{"formula": "Cs₃RbSe₂", "sg": "Ibam", "xc": "SevenNet-0+D3(BJ) (machine-learned potential)", "formation energy per atom [eV/atom]": -1.1}
{"formula": "In₄N₃P", "sg": "Cm", "xc": "DFT-r2SCAN", "cell volume per atom [A^3/atom]": 18}
{"formula": "BaZn2O3", "sg": "Immm", "xc": "vdW-DF-cx", "incompressibility [GPa]": 121}
{"formula": "Hf₄Pt₃Co", "sg": "Pm", "xc": "SevenNet-0 (machine-learned potential)", "incompressibility [GPa]": 159}